hexagonal NaCuSe (P6_3/mmc, #194)
functional: SevenNet-l3i5 (machine-learned potential)
energy of formation: -0.6 eV per atom

monoclinic ScZrCoSi2 (C2/m, #12)
functional: TPSS
remark: doubtful: it includes the strain energy of another functional's geometry
energy of formation: -0.9 eV per atom

rhombohedral MnFe3Pb4 (R3, #146)
functional: r²SCAN
remark: doubtful: it includes the strain energy of another functional's geometry
energy of formation: 0.5 eV per atom

tetragonal Li3PS4 (I-42m, #121)
functional: r²SCAN
energy of formation: -1.1 eV per atom

cubic LiYCu4 (F-43m, #216)
functional: MS-PBEl
energy of formation: -0.2 eV per atom

ScHf2Ru9 (R-3m)
functional: GGA-PBEsol
energy of formation: -0.1 eV per atom

monoclinic K4Au4SnSi (C2, #5)
functional: MS-PBEl
remark: doubtful: it includes the strain energy of another functional's geometry
energy of formation: -0.2 eV per atom

cubic NiSeS (P2_13, #198)
functional: BEEF-vdW
energy of formation: -0.2 eV per atom

WMoPt2 (P4/mmm)
functional: rMS-RPBEl
energy of formation: -0.3 eV per atom

HgMg7S6Se2 (P3m1)
functional: PET-OMat-S (machine-learned potential)
energy of formation: -1.2 eV per atom

Rb4ZrTiP4 (I222)
functional: r²SCAN
energy of formation: -0.8 eV per atom

orthorhombic HfZr2VS8 (C222, #21)
functional: WC
energy of formation: -1.3 eV per atom

Sn3HfS3Se5 (P3m1)
functional: rev-vdW-DF2
energy of formation: -0.7 eV per atom

SrZnBiH (P3m1)
functional: PET-OMat-S (machine-learned potential)
energy of formation: -0.5 eV per atom

orthorhombic PtSiS (Pca2_1, #29)
functional: GGA-PBEsol
energy of formation: -0.8 eV per atom

monoclinic PbCd2Se3 (P2_1/m, #11)
functional: vdW-DF3-opt1
remark: doubtful: it includes the strain energy of another functional's geometry
energy of formation: -0.4 eV per atom

hexagonal Hf4AuHgC2 (P-6m2, #187)
functional: MACE-MPA-0 (machine-learned potential)
energy of formation: -0.7 eV per atom

tetragonal BeAl2SiN4 (I-42m, #121)
functional: RPA@r²SCAN
energy of formation: -1.4 eV per atom

tetragonal Np2Pt2Sn (P4/mbm, #127)
functional: LDA
energy of formation: -0.2 eV per atom

trigonal Nb4Ga2GeC (P-3m1, #164)
functional: rMS-RPBEl
remark: doubtful: it includes the strain energy of another functional's geometry
energy of formation: -0.4 eV per atom

tetragonal Co4Al3Si (P4/mmm, #123)
functional: GGA-PBEsol
energy of formation: -0.6 eV per atom

tetragonal CaCoPdGe2 (I-4m2, #119)
functional: HSE
energy of formation: -0.6 eV per atom

monoclinic MgCd2HgSTe3 (Pm, #6)
functional: r²SCAN
energy of formation: -0.6 eV per atom

trigonal Co6NiTa2Sn2 (P3m1, #156)
functional: r²SCAN+rVV10
energy of formation: 0.2 eV per atom